At the DFT-PBEsol level, grain-boundary Al in fcc Ir, S11 (113)[1-10] symmetric tilt boundary (Γ = 1/0.86 atoms/nm²) (remark: the same calculation in r2SCAN missed its lab check) shows a segregation energy from a substitutional site in bulk Ir (negative if bound) (most stable site) of -0.23 eV.